Simulation summary

* bare TaN(100) (cubic, distorted), tetrakis(dimethylamido)hafnium adsorbed on a full inhibitor layer of aniline (bound by aniline → C6H6N* + ½ H2; 3.9 per nm²), less one molecule per cell,, 1.54 nm² cell: r²SCAN+rVV10 (remark: the ideal slab's distortion is peculiar to this cell) shortest distance from the molecule's H to the surface's Ta 2.67 Å, precursor Hf height relative to the top of the undisturbed layer (highest heavy atom) 1.0 Å, adsorbate net charge from Bader analysis -0.03 e